Simulation summary

extra O atom at an interstitial site near the amorphous HfO2/amorphous Al2O3 interface (1.9 Å into the amorphous Al2O3 from interface 1, bonded to 1 Al + 2 Hf at charge +2, bonded to 2 Al + 1 Hf at charge -2, Fermi level at the VBM of amorphous HfO2, against O2 molecules) was studied in hybrid DFT (HSE06) (remark: one site in one model; the defect moves or rebonds away from this site; not converged with the cell's size; its depth differs with its charge; not checked against measurements), where its formation energy, charge state +2 equals -1.19 eV and its formation energy, charge state -2 equals 5.35 eV.

The etch step *WO + *F → WOF(g) (the W is an adatom, and takes F from the terrace) on W(110) with its terrace covered by 0.9 F per nm² (1.13 nm² cell) was studied in RPBE//r²SCAN+rVV10 (remark: not checked against measurements; the open-shell product is less sure), where its product desorption energy from the most stable adsorption geometry found equals 5.30 eV.

the gas-phase reaction Sc(N(CH3)2)3 + OH → Sc(CH3NCH2)(N(CH3)2)2 + H2O was studied in PBE0-D3(BJ)//ωB97X-D3(BJ) (remark: the same calculation in ωB97M-V missed its lab check on transition metals' reaction enthalpies), where its enthalpy of reaction at 298 K equals -149.6 kJ mol⁻¹.

The removal of one surface atom as GeH(g) on H-terminated Ge(111) (one H per top Ge atom) with 1.6 H per nm² additionally adsorbed (1.25 nm² cell) was studied in r²SCAN+rVV10 (remark: not checked against measurements; a rebuilt layer, which a real surface needn't reach; an upper bound), where its energy of removal at the most favourable site found, using surface ligands where any are needed equals 5.74 eV.